DFT results

According to PBE+D3(BJ), Ca3SiGe5 [No. 146] (-2.4% biaxial strain in the (0001) plane) has a density of states within about 0.2 eV of the Fermi level of 0.100 states/eV per atom, an energy relative to the unstrained cell of 10.95 meV/atom and a mean in-plane stress, positive in tension of -3.408 GPa. According to MACE-MPA-0 (machine-learned potential), ZrMoN2 [No. 164] (at 7.5 GPa) has a volume of 11 Å³/atom. According to r²SCAN+D3(BJ), WMo2VS8 [No. 44] (-2.4% biaxial strain in the (010) plane) has a volume of 17 Å³/atom. At the LDA level, ZnWO3 [No. 167] shows a density of states within about 0.2 eV of the Fermi level of 0.442 states/eV per atom. At the revPBE level, ordered Sc0.4In0.4Al0.2N [No. 107] shows a computed smallest direct gap of 0.616 eV. At the PBEsol level, WTiO4 [No. 30] (-0.8% uniaxial strain along [100]) shows a density of states within about 0.4 eV of the Fermi level of 0.631 states/eV per atom, an energy relative to the unstrained cell of 0.600 meV/atom and a uniaxial stress, positive in tension of -2.084 GPa. According to r2SCAN, WMoCo6 [P4/mmm] has a net moment of 0.3 μB/atom. At the PBEsol level, L21 MnNi2Si (remark: doubtful: the average over energy may be far from the value at the Fermi level itself, and can even change the other way) shows a density of states within about 0.4 eV of the Fermi level of 0.651 states/eV per atom.